Calculated properties

Within LAK, hexagonal GaAs (gallium(III) arsenide) (P6$_{3}$/mmc) is found to have a formation energy of 0.11 eV/atom. Experimentally, GaAs (F-43m) has a formation enthalpy of -71 kJ/mol (298 K). Within DFT (PBEsol), tetragonal ScCsNa$_{2}$F$_{6}$ (I4/m) is found to have a formation energy of -3.12 eV/atom. NiMgN2Cl2 (Amm2) was studied in DFT (r2SCAN) (remark: doubtful: it includes the strain energy of another functional's geometry), where its formation energy equals -0.05 eV/atom. monoclinic In$_{2}$Ga$_{2}$PAs$_{3}$ (Cm) was studied in PET-OMat-S (machine-learned potential), where its formation energy equals -0.25 eV/atom. Within DFT (r2SCAN), tetragonal RuHfPb$_{2}$O$_{6}$ (P4/mmm) is found to have a formation energy of -1.90 eV/atom. Within DFT (PBE), Pb2SnTiO6 (Pmm2) (remark: doubtful: it includes the strain energy of another functional's geometry) is found to have a formation energy of -1.81 eV/atom. Within DFT (r2SCAN), rhombohedral RuCo (R-3m) (remark: doubtful: it includes the strain energy of another functional's geometry) is found to have a formation energy of 0.26 eV/atom. Within TPSS, AlGaO3 (R-3) (remark: doubtful: it includes the strain energy of another functional's geometry) is found to have a formation energy of -2.53 eV/atom.